Q: What does r2SCAN+rVV10 give for Na2HPO3·5H2O (Pmn21)?
A: The ΔE_f is -1.38 eV atom⁻¹.
Experiment gives it a formation enthalpy of -684.2 kcal/mol for Na2HPO3(H2O)5, or -1.349 eV/atom (298 K).

Task: estimate the r2SCAN meta-GGA result for Li2O (P42/mnm).
Answer: VB1–VB2 splitting 0.38 eV

Q: What does r2SCAN + spin-orbit coupling give for CeCs4O4 (C2/m)?
A: The valence-band spin-splitting energy is 0.00 meV, the valence-band spin-splitting constant is 0.00 eV Å, the spin splitting of the conduction band is 0.00 meV and the spin-splitting parameter α of the conduction band is 0.00 eV Å.

Task: estimate the r2SCAN meta-GGA result for Pd12TaMg3 (P4/mmm).
Answer: mean atomic volume 15.2 A^3/atom

Task: estimate the r2SCAN meta-GGA result for the Mössbauer hyperfine parameters of 99Ru in Zn2Ru2LaB (P4/mmm).
Answer: chemical isomer shift of Ru relative to ruthenium metal -0.30 mm/s, nuclear quadrupole coupling constant of ruthenium 0.99 mm/s, electric field gradient V_zz at Ru 12.8 ×10²¹ V/m² and Ru-site field-gradient asymmetry parameter 0.52

Q: What does r2SCAN meta-GGA give for CuIr4Ca2Ge3 (P-4m2)?
A: The bare Drude plasma energy is 3.23 eV, the smallest principal value of unscreened ħω_p is 2.34 eV, the energy of the lowest-lying plasmon is 15.70 eV, the LSPR quality factor −ε′/ε″ (λ = 633 nm) is 0.06, the solar absorptivity of the opaque material is 43 % and the T_vis of a 10 nm film is 23 %.

Q: What does r2SCAN+U+rVV10 shifted to the HSE06 gap give for Co2KSbCl8 (R-3)?
A: The direct absorption edge (α = 1 μm⁻¹) is 3.81 eV, the calculated absorption onset relative to the band gap is 0.03 eV, the direct absorption edge (α = 10 μm⁻¹) is 3.81 eV, the direct optical absorption coefficient α at λ = 589 nm is 0.00 per μm and the theoretical maximum power conversion efficiency of a 0.5 μm thick solar cell from direct absorption is 0.2 %.

Task: estimate the r2SCAN meta-GGA result for PtAgLi2Cl8 (P-1).
Answer: electron DOS mass m_de 5.7 m_0, effective density of states at the conduction band edge at 300 K 3.4e+20 cm^-3, splitting between the lowest CB and the next like-spin CB 0.67 eV, hole effective mass 0.67 m_0, hole DOS effective mass 3.4 m_0 and hole effective density of states (Nv) at 300 K 1.6e+20 cm^-3